bare Rh(111), surface Rh atom (bonded to 9 Rh, and to Mo of the adsorbate; 0.1 Å below the adsorbate-free surface's top heavy atom) beside the adsorbed product of the step MoCl5 → MoCl4* + Cl*, coverage 1.01 per nm² by RPBE ΔSCF on r2SCAN+rVV10 geometries (remark: its lab check passed, but had no case like this; the product may have lower forms) -> Rh 3d5/2 binding energy (referenced to the Fermi level, calibrated to one measured line) 307.31 eV, ΔEB(Rh 3d5/2) relative to the substrate line 0.09 eV